Simulation summary

transition-state theory on r²SCAN+rVV10 predicts that the reaction GeH3SiH3(g) → GeH2SiH3* + H* (dissociative adsorption) at the two atoms of one dimer (bare Si and bare Si) on otherwise Cl-covered Si(001)-2×1 (2.36 nm² cell) (remark: this method missed its lab check on barriers) has a log10 of the rate of crossing the barrier in s⁻¹ (from the gas at 1 Torr, per free site, 400 °C) of 4.3, a log10 of the rate of crossing the barrier in s⁻¹ (from the gas at 1 Torr, per free site, 600 °C) of 3.7, a log10 of the rate of crossing the barrier in s⁻¹ (from the gas at 1 Torr, per free site, 800 °C) of 3.3, a log10 of the rate of crossing the barrier in s⁻¹ (from the gas at 1 Torr, per free site, 1000 °C) of 3.1, a log10 of the rate constant of crossing the barrier in s⁻¹ (from the adsorbed state, 400 °C) of 10.0 and a log10 of the rate constant of crossing the barrier in s⁻¹ (from the adsorbed state, 600 °C) of 10.5.
transition-state theory on RPBE//r²SCAN+rVV10 predicts that the etch step (*Ge)(*GeF)2GeF + MeOH(g) → (*Ge)(*GeF)2Ge(OCH3) + HF(g) (MeOH replacing F) on Ge(110) covered by 1 ML F (one per top Ge atom) (lateral cell area of 1.36 nm²) (remark: r2SCAN+rVV10 missed its lab check on barriers) has a log10 of the rate of crossing the barrier in s⁻¹ (from the gas at 1 Torr, per free site, 25 °C) of -9.0, a log10 of the rate of crossing the barrier in s⁻¹ (from the gas at 1 Torr, per free site, 250 °C) of -4.8 and a log10 of the rate of crossing the barrier in s⁻¹ (from the gas at 1 Torr, per free site, 600 °C) of -2.4.
transition-state theory on HSE06-D3(BJ)//r²SCAN+rVV10 with a ωB97M-V cluster correction predicts that the reaction (O)2ZrCl2* + H2O → (O)2ZrCl(OH)* + HCl (co-reactant's ligand exchange; following O-H* + ZrCl4 → O-ZrCl3* + HCl and then O-H* + O-ZrCl3* → (O)2ZrCl2* + HCl; the grafted Zr is bonded to two O and one OH of the surface) on amorphous SiO2 with 4.1 OH per nm² (1.45 nm² cell) (remark: r2SCAN+rVV10 missed its lab check on barriers; one patch of a glass that a learned potential made; the products lie above the transition state) has a log10 of the rate of crossing the barrier in s⁻¹ (from the gas at 1 Torr, per free site, 300 °C) of 2.3, a log10 of the rate of crossing the barrier in s⁻¹ (from the gas at 1 Torr, per free site, 400 °C) of 2.2, a log10 of the rate constant of crossing the barrier in s⁻¹ (from the adsorbed state, 100 °C) of -0.4, a log10 of the rate constant of crossing the barrier in s⁻¹ (from the adsorbed state, 200 °C) of 2.1, a log10 of the rate constant of crossing the barrier in s⁻¹ (from the adsorbed state, 300 °C) of 3.8 and a log10 of the rate constant of crossing the barrier in s⁻¹ (from the adsorbed state, 400 °C) of 5.0.
transition-state theory on RPBE//r²SCAN+rVV10 predicts that the etch step ClF3(g) → ClF2 (near the surface, with no covalent bond to it) + F (on 1 Se), where the ClF2 is held as an anion (ClF3 breaking its Cl-F bond) on monolayer MoSe2 (periodic slab with a lateral area of 1.51 nm²) (remark: not checked against measurements) has a log10 of the rate of crossing the barrier in s⁻¹ (from the gas at 1 Torr, per free site, 25 °C) of 0.9, a log10 of the rate of crossing the barrier in s⁻¹ (from the gas at 1 Torr, per free site, 250 °C) of 1.5 and a log10 of the rate of crossing the barrier in s⁻¹ (from the gas at 1 Torr, per free site, 600 °C) of 2.0.
transition-state theory on RPBE//r²SCAN+rVV10 predicts that the reaction O-H* + ZnEt2 → O-ZnEt* + C2H6 (first ligand exchange) on GaAs(110) surface with every top-layer Ga capped by one OH and every top-layer As capped by one H (1.35 nm² slab cell) (remark: r2SCAN+rVV10 missed its lab check on barriers) has a log10 of the rate of crossing the barrier in s⁻¹ (from the gas at 1 Torr, per free site, 100 °C) of -17.3, a log10 of the rate of crossing the barrier in s⁻¹ (from the gas at 1 Torr, per free site, 200 °C) of -13.8, a log10 of the rate of crossing the barrier in s⁻¹ (from the gas at 1 Torr, per free site, 300 °C) of -11.5 and a log10 of the rate of crossing the barrier in s⁻¹ (from the gas at 1 Torr, per free site, 400 °C) of -9.9.
transition-state theory on RPBE//r²SCAN+rVV10 gives the etch step *NH + HCl(g) → Cl (on 1 Al) + *NH-H (HCl splitting its H-Cl bond) on AlN(10-10) surface passivated with one fluorine atom on every top-layer aluminum and one hydrogen atom on every top-layer nitrogen (periodic slab with a lateral area of 0.93 nm²) (remark: not checked against measurements) a log10 of the rate of crossing the barrier in s⁻¹ (from the gas at 1 Torr, per free site, 25 °C) of -40.3, a log10 of the rate of crossing the barrier in s⁻¹ (from the gas at 1 Torr, per free site, 250 °C) of -22.2 and a log10 of the rate of crossing the barrier in s⁻¹ (from the gas at 1 Torr, per free site, 600 °C) of -12.4.
transition-state theory on HSE06-D3(BJ)//r²SCAN+rVV10 predicts that the etch step CH3Cl(g) → CH3 (on 1 O) + Cl (on 1 Al), with the surface's O-Al and O-Al formed, and O-Al parted (CH3Cl breaking its C-Cl bond) on bare amorphous Al2O3 (1.11 nm² cell) (remark: not checked against measurements; one patch of a glass that a learned potential made) has a log10 of the rate of crossing the barrier in s⁻¹ (from the gas at 1 Torr, per free site, 250 °C) of -1.8, a log10 of the rate of crossing the barrier in s⁻¹ (from the gas at 1 Torr, per free site, 600 °C) of -0.1, a log10 of the rate constant of crossing the barrier in s⁻¹ (from the adsorbed state, 25 °C) of -7.0, a log10 of the rate constant of crossing the barrier in s⁻¹ (from the adsorbed state, 250 °C) of 1.4 and a log10 of the rate constant of crossing the barrier in s⁻¹ (from the adsorbed state, 600 °C) of 5.9.